When an O vacancy holding one H (charge 0; with one electron trapped on metals) in amorphous InGaZnO4 (cooled at 3 K/ps) is calculated with DFT-r2SCAN (remark: not checked against measurements; a learned potential made the glass; such forms are almost never the stable ones; most sites may ionize in a larger cell), the SD of the complete ESR hyperfine pattern from In, Ga and H (6-site average) is 258.2 mT, the minimum standard deviation of the full EPR spectrum due to In, Ga and H hyperfine coupling among 6 sites is 66.9 mT, the standard deviation σ of the entire electron paramagnetic resonance spectrum due to indium, gallium and hydrogen hyperfine splittings, largest of 6 sites is 744.8 mT and the 1σ variation in the total rms hyperfine broadening of the ESR spectrum by In, Ga and H nuclei over 6 sites is 244.7 mT.